Simulation summary

Formula & Symmetry & Case & lab value & Method & Formation energy [eV per atom] \\
\hline
orthorhombic Mn$_{2}$Au$_{3}$Sb$_{3}$ & Imm2 & - & - & r2SCAN+rVV10 & -0.15 \\
triclinic Ag$_{4}$MnO$_{3}$S & P1 & - & - & r2SCAN+rVV10 & -0.89 \\
triclinic Cu$_{2}$TiO$_{5}$ & P-1 & - & - & r²SCAN & -1.58 \\
rhombohedral HfTi$_{8}$PbSi$_{2}$C$_{6}$ & R3m & - & - & r²SCAN & -0.87 \\
triclinic GeSb$_{2}$S$_{7}$ & P1 & - & - & r2SCAN+rVV10 & -0.22 \\
Y2Mg3P4 & P21/c & - & - & r2SCAN+rVV10 & -1.25 \\
orthorhombic TaFe$_{2}$As$_{3}$ & Pmn2$_{1}$ & - & - & r2SCAN+rVV10 & -0.27 \\
monoclinic LaNbSe$_{4}$ & P2/c & - & - & r2SCAN+rVV10 & -1.40 \\
Sr3SnOSe4 & Pca21 & - & - & r²SCAN & -1.91 \\
monoclinic ZnGa$_{2}$TiO$_{6}$ & Cm & no spin & - & r²SCAN & -2.37 \\
tetragonal Sr$_{4}$TaP & P4/nmm & - & - & r²SCAN & -0.38 \\
hexagonal NiO & P6$_{3}$/mmc & - & NiO (Fm-3m): formation enthalpy = -57.5 kcal/mol (298 K) & HSE06 & -1.40 \\
rhombohedral Ir$_{2}$OS$_{3}$ & R3m & - & - & r2SCAN+rVV10 & -0.45 \\
orthorhombic Al$_{2}$MoTe$_{4}$ & Cmcm & - & - & r2SCAN+rVV10 & -0.38 \\
Li2MgCdHfO5 & Cm & - & - & r²SCAN & -2.59 \\
orthorhombic MoIrAl$_{3}$ & Pnma & - & - & r²SCAN & -0.60 \\